{"compound": "Zr2CS MAX phase", "system": "Se_{S} defect, site fraction 1/8", "method": "revTPSS", "remark": "doubtful: it includes the strain energy of another functional's geometry", "substitution energy [eV]": 0.67}
{"compound": "ordered In0.5Al0.5N", "space_group": "Cm, #8", "system": "Pb_{Al} defect (site 1 of 3), site fraction 1/9", "method": "DFT-PBE", "substitution energy [eV]": 5.11}
{"compound": "Zn6S2Se3Te", "space_group": "P3m1, #156", "system": "P_{Se} defect (site 1 of 3), site fraction 1/9", "method": "DFT (LDA)", "remark": "doubtful: it includes the strain energy of another functional's geometry", "substitution energy [eV]": 1.55}
{"compound": "ordered W0.5Mo0.5", "space_group": "Pmm2, #25", "system": "Zr_{W} defect (site 3 of 4), site fraction 1/16", "method": "rev-vdW-DF2", "remark": "doubtful: it includes the strain energy of another functional's geometry", "substitution energy [eV]": -0.29}
{"compound": "AlB2N3", "space_group": "I-4m2, #119", "system": "Si_{Al} defect, site fraction 1/5", "method": "PBE+D3(BJ)", "remark": "doubtful: it includes the strain energy of another functional's geometry", "substitution energy [eV]": 2.25}
{"compound": "Na3AsSe3", "space_group": "P213", "system": "P substituting for As, 1 in 4", "method": "r²SCAN+rVV10", "remark": "doubtful: it includes the strain energy of another functional's geometry", "substitution energy [eV]": 0.15}
{"compound": "Rb3Cl2Br", "space_group": "P-6m2, #187", "system": "Se_{Br} defect, site fraction 1/4", "method": "DFT-PBE", "substitution energy [eV]": 2.91}
{"compound": "ZrMoS4", "space_group": "R3m, #160", "system": "Hf_{Zr} defect, site fraction 1/4", "method": "PET-OMat-S (machine-learned potential)", "remark": "doubtful: it includes the strain energy of another functional's geometry", "substitution energy [eV]": -0.08}
{"compound": "In3AsSb2", "space_group": "P3m1, #156", "system": "Pb_{In} defect (next to 1 As and 3 Sb), site fraction 1/12", "method": "DFT-PBEsol", "substitution energy [eV]": 0.94}
{"compound": "ordered Ge1.5Si1.5N4", "space_group": "P-6, #174", "system": "Sb_{Si} defect, site fraction 1/6", "method": "DFT-r2SCAN", "remark": "doubtful", "substitution energy [eV]": 6.72}
{"compound": "ZnTlGaO4", "space_group": "R3m, #160", "system": "Cl_{O} defect (next to 1 Ga), site fraction 1/16", "method": "DFT-PBE", "substitution energy [eV]": 2.31}
{"compound": "In6P5As", "space_group": "P3m1, #156", "system": "Se_{P} defect (site 5 of 5), site fraction 1/15", "method": "PET-OMAD-S (machine-learned potential)", "substitution energy [eV]": -0.43}
{"compound": "IrRh2Al3", "space_group": "C2/m, #12", "system": "Sn_{Al} defect (next to 2 Ir and 6 Rh), site fraction 1/12", "method": "DFT (LDA)", "substitution energy [eV]": 2.34}
{"compound": "4H-SnS2", "space_group": "P63mc", "system": "O substituting for S (site 2 of 2), 1 in 16", "method": "optB88-vdW", "remark": "doubtful: it includes the strain energy of another functional's geometry", "substitution energy [eV]": -1.02}
{"compound": "Ta2HfAlC2", "space_group": "P-6m2, #187", "system": "Ga_{Al} defect (next to 6 Al and 6 Ta), site fraction 1/6", "method": "PET-MAD-S 1.6 (machine-learned potential)", "substitution energy [eV]": 0.09}
{"compound": "epsilon-GaSe", "system": "Ge_{Ga} defect (site 1 of 2), site fraction 1/16", "method": "DFT (LDA)", "substitution energy [eV]": 1.59}
{"compound": "Li4Au2GaPb", "space_group": "R3m, #160", "system": "In_{Pb} defect, site fraction 1/4", "method": "DFT-PBE", "substitution energy [eV]": -0.31}
{"compound": "tetragonal SrTiO3", "space_group": "I4/mcm, #140", "system": "Zr_{Ti} defect, site fraction 1/8", "method": "DFT-PBEsol", "remark": "doubtful", "substitution energy [eV]": -0.31}
{"compound": "Pt3TeSe5", "space_group": "P3m1", "system": "Al substituting for Pt (site 2 of 3), 1 in 12", "method": "rev-vdW-DF2", "substitution energy [eV]": -1.32}
{"compound": "Nb2SC MAX phase", "space_group": "P63/mmc, #194", "system": "P_{C} defect, site fraction 1/8", "method": "DFT-PBEsol", "substitution energy [eV]": 0.76}
{"compound": "ordered Sn0.375Si0.125Ge0.5", "space_group": "P-43m, #215", "system": "Sb_{Sn} defect, site fraction 1/12", "method": "DFT-PBE", "substitution energy [eV]": 0.52}
{"compound": "MnNi2TiO6", "space_group": "R3, #146", "system": "Pb_{Ni} defect (site 1 of 2), site fraction 1/8", "method": "DFT-PBE", "remark": "doubtful: it includes the strain energy of another functional's geometry", "substitution energy [eV]": 1.56}
{"compound": "NbWCSi", "space_group": "Pmm2, #25", "system": "Ga_{Si} defect, site fraction 1/8", "method": "DFT-PBEsol", "substitution energy [eV]": 0.41}
{"compound": "Si3CSn2", "space_group": "P3m1, #156", "system": "Bi_{Si} defect (next to 1 Si and 3 Sn), site fraction 1/12", "method": "DFT (LDA)", "remark": "doubtful: it includes the strain energy of another functional's geometry", "substitution energy [eV]": 1.50}